crystal, space group, system, experiment, theory, remark, conduction-band effective mass [m_e]
K2SrC2O6, R-3m, -, -, r2SCAN, -, 0.69
rock salt SrSe, "Fm-3m, #225", "-2.4% uniaxial strain along [110], other dimensions held", -, r2SCAN+D3(BJ), doubtful, 0.38
zinc blende BeSe, -, -0.75% biaxial strain in the (001) plane, -, AM05, -, 0.34
GeS2-II, -, -, -, PBE, doubtful, 1.15
BeZnS2, "P-4m2, #115", -, -, PBEsol, -, 0.40
GaAl3Sb2As2, P-4m2, -, -, PBEsol, -, 0.08
zinc blende BAs, -, -1.2% biaxial strain in the (001) plane, -, r2SCAN, -, 0.28
Ga2AlBN4, "P-42m, #111", -, -, PBEsol, -, 0.29
ordered In0.5Al0.5P0.5As0.5, "Pmm2, #25", -1% biaxial strain in the (001) plane, -, PBEsol, doubtful, 0.30
zinc blende ZnS, "F-43m, #216", -0.8% biaxial strain in the (001) plane, "unstrained ZnS (zincblende, F-43m): electron mass = 0.34 m_e (average mass at zone centre)", r2SCAN, -, 0.20
Sr2ZnN2, "I4/mmm, #139", on the lattice of Ca2ZnN2, -, PBE, doubtful, 0.73
Li2PdO2, "Immm, #71", -1.5% uniaxial strain along [010], -, PBEsol, -, 0.82